Computed values

Calculations on an In atom (with a share of the trapped electrons; neighbours O at 2.12, 2.14 and 2.17 Å; nearest metal Zn at 2.62 Å; 2.55 Å from the defect) at interstitial H (charge -1; as a hydroxyl; nearest metals In at 2.6 Å, Zn at 2.6 Å, Ga at 2.7 Å, Ga at 2.8 Å and In at 3.0 Å) in amorphous InGaZnO4 with r²SCAN ΔSCF (remark: not checked against measurements; a learned potential made the glass; metals trap two of the electrons, and in HSE06 such forms are almost never as stable as charge +1; includes a lasting rearrangement of the glass; without the cell's charged background, about 0.2 eV higher per unit of positive charge) yield a core-level In 3d binding-energy shift (relative to its element's mean in the defect-free film) of -0.28 eV.
Calculations on an In atom (neighbours O at 2.01, 2.06, 2.16 and 2.22 Å; nearest metal Zn at 3.02 Å; 2.54 Å from the defect) at an O vacancy (charge +2; the missing O was bonded to 3 In; nearest metals In at 2.5 Å, In at 2.5 Å, In at 2.5 Å, In at 3.3 Å and Zn at 3.4 Å) in non-crystalline In–Ga–Zn oxide with [In]:[Ga]:[Zn] = 2:1:2 with r²SCAN ΔSCF (remark: not checked against measurements; a learned potential made the glass; includes a lasting rearrangement of the glass; without the cell's charged background, about 0.2 eV higher per unit of positive charge) yield a core-level In 3d binding-energy shift (relative to its element's mean in the defect-free film) of 0.71 eV.